We ran DFT-LDA on a phosphorus dopant on a sulfur site (next to 6 Y) in S3 Sr1 Y2 (P-3m1, No. 164) (1 out of 12) (remark: doubtful: it includes the strain energy of another functional's geometry) and found that its substitution energy E_sub is 1.1 eV. When a neutral cobalt vacancy (next to 2 Co and 10 Mn) in Co3 Mn5 (Cmmm, No. 65) (in the manganese-rich limit, using a cell of 32 atoms) is calculated with DFT (PBEsol) (remark: doubtful: the cells may be in different spin or electronic states, so their differences needn't come from the stated change), the energy of formation is 2.7 eV. When a (010) slab of Cl1 H2 Lu1 O2 (P2_1/m, No. 11) (slab thickness = 6.9 Å) is calculated with SCAN+rVV10, the calculated smallest direct gap is 4.985 eV. When a silver dopant on a magnesium site in Au4 Ca2 Mg1 Sr1 (R-3m, No. 166) (1 out of 4) is calculated with DFT (PBEsol), the DOS within ~0.4 eV of E_F is 0.507 states/eV per atom.